Relaxed structures from a DFT study of cleavage through a sheet of Ta on Mo sites in the (100) plane of Mo (Im-3m); 2.52 Ta per nm² or 1 per 4 primitive cells of the plane, neutral cell, cut between atomic planes 1.58 Å apart

They can include metastable forms, forms that only their symmetry keeps from distorting, and reference structures, such as a clean host or a free molecule. Many lattices were held, and may come from another functional. Learned potentials proposed many of the starting structures, and made any amorphous part.

A slab (39 Mo and 1 Ta atoms), relaxed in r2SCAN with the first 8 atoms held:
40
Lattice="6.3028 0 0 0 6.3028 0 0 0 26.7" pbc="T T F"
Mo 1.576 1.575 12.553
Mo 4.728 1.575 12.553
Mo 1.576 4.726 12.553
Mo 4.728 4.726 12.553
Mo 0.001 3.151 14.128
Mo 3.152 3.151 14.128
Mo 0.001 6.302 14.128
Mo 3.152 6.302 14.128
Mo 1.403 1.402 6.362
Mo 4.902 1.751 6.363
Mo 4.554 4.553 6.364
Mo 1.752 4.901 6.363
Mo 3.165 0.012 7.796
Mo 3.145 3.143 7.798
Mo 0.013 3.164 7.796
Mo 6.296 6.295 7.795
Mo 1.574 1.573 9.407
Mo 4.732 1.578 9.408
Mo 1.58 4.73 9.408
Mo 4.727 4.725 9.409
Mo 0.002 0 10.964
Mo 3.154 0.003 10.964
Mo 0.004 3.153 10.964
Mo 3.155 3.153 10.966
Mo 1.576 1.574 15.711
Mo 4.726 1.57 15.711
Mo 1.571 4.724 15.711
Mo 4.723 4.721 15.709
Mo 3.155 0.005 17.27
Mo 3.143 3.141 17.283
Mo 0.006 3.153 17.27
Mo 6.299 6.298 17.293
Mo 1.556 1.554 18.882
Mo 4.73 1.582 18.869
Mo 1.584 4.728 18.869
Mo 4.707 4.705 18.86
Mo 3.365 0.165 20.322
Mo 0.166 3.363 20.322
Mo 6.115 6.113 20.333
Ta 3.021 3.019 20.409

A slab (39 Mo and 1 Ta atoms, net moment 1 μB), relaxed in r2SCAN with the first 8 atoms held:
40
Lattice="6.3028 0 0 0 6.3028 0 0 0 26.7" pbc="T T F"
Mo 1.576 1.575 12.553
Mo 4.728 1.575 12.553
Mo 1.576 4.726 12.553
Mo 4.728 4.726 12.553
Mo 0.001 3.151 14.128
Mo 3.152 3.151 14.128
Mo 0.001 6.302 14.128
Mo 3.152 6.302 14.128
Mo 1.404 1.402 6.366
Mo 4.903 1.751 6.367
Mo 4.555 4.554 6.368
Mo 1.753 4.902 6.367
Mo 3.166 0.013 7.8
Mo 3.145 3.143 7.801
Mo 0.014 3.165 7.8
Mo 6.297 6.295 7.799
Mo 1.575 1.573 9.408
Mo 4.732 1.579 9.41
Mo 1.58 4.731 9.41
Mo 4.727 4.726 9.41
Mo 0.002 0.001 10.965
Mo 3.155 0.003 10.965
Mo 0.005 3.153 10.965
Mo 3.155 3.154 10.967
Mo 1.575 1.574 15.709
Mo 4.725 1.569 15.71
Mo 1.57 4.724 15.71
Mo 4.723 4.721 15.709
Mo 3.154 0.004 17.269
Mo 3.142 3.14 17.282
Mo 0.005 3.153 17.269
Mo 6.299 6.298 17.292
Mo 1.553 1.552 18.878
Mo 4.73 1.581 18.867
Mo 1.583 4.728 18.867
Mo 4.706 4.704 18.86
Mo 3.366 0.165 20.321
Mo 0.166 3.364 20.321
Mo 6.113 6.112 20.335
Ta 3.014 3.013 20.404

A periodic cell of the crystal with a sheet of the guest (Mo39Ta), relaxed in r2SCAN with its height free:
{"group": "P4/mmm", "cell": {"a": 6.303, "c": 15.785}, "sites": [["Mo", "1b", 0, 0, 0.5], ["Mo", "2e", 0, 0.5, 0.5], ["Mo", "2g", 0, 0, 0.1001], ["Mo", "2g", 0, 0, 0.3001], ["Mo", "2h", 0.5, 0.5, 0.0998], ["Mo", "2h", 0.5, 0.5, 0.2997], ["Mo", "4i", 0, 0.5, 0.0999], ["Mo", "4i", 0, 0.5, 0.2994], ["Mo", "4j", 0.25, 0.25, 0], ["Mo", "8r", 0.2486, 0.2486, 0.3991], ["Mo", "8r", 0.25, 0.25, 0.1996], ["Ta", "1d", 0.5, 0.5, 0.5]]}
